First-principles data

| Formula | Space group | Theory | Remark | Result |
|---|---|---|---|---|
| LiNbO3-type ZnGeO3 | R3c | r2SCAN | signs depend on the cell's orientation | r13 (ionic) -0.04 pm/V |
| Ga3AlN4 | Cm | r2SCAN | signs depend on the cell's orientation | r53 (ionic) 0.16 pm/V |
| cubic Be$_3$Se$_4$Zn | P$\bar{4}$3m, #215 | r2SCAN | signs depend on the cell's orientation | r41 (ionic) 0.47 pm/V |
| monoclinic Al$_3$AsSe$_3$ | Cm, #8 | r2SCAN and r2SCAN+rVV10 | signs depend on the cell's orientation | r23 (ionic) -0.19 pm/V |
| tetragonal Be$_2$Ho$_2$O$_7$Si | P$\bar{4}$2$_1$m, #113 | r2SCAN | signs depend on the cell's orientation | r41 (ionic) -0.10 pm/V; r63 (ionic) 0.01 pm/V |
| Lu2Si2O7 | P43212 | r2SCAN | signs depend on the cell's orientation | r41 (ionic) 0.02 pm/V |
| 6H-silicon carbide | - | r2SCAN | signs depend on the cell's orientation | r33 (ionic) -0.67 pm/V |
| Be2SeS | I-42d | r2SCAN | signs depend on the cell's orientation | r63 (ionic) -0.75 pm/V; r41 (ionic) -0.74 pm/V |